DFT results

Crystal  Symmetry  Case  Method  Remark  Largest single-site spin moment (m<sub>max</sub>) [μ_B]
RbFeS<sub>2</sub>O<sub>8</sub>  P-3  -  OFR2  not the ground state  4.054
HfCrN(100)  P4/nmm  4.6 Å film  DFT-HSE06  doubtful  3.520
RbCrVCl<sub>6</sub>(11-20)  P312  9.3 Å film  DFT-HSE06  -  2.922
K2AgVSe4  Fddd  (100) surface, 7.3 Å film  DFT-r2SCAN  -  2.111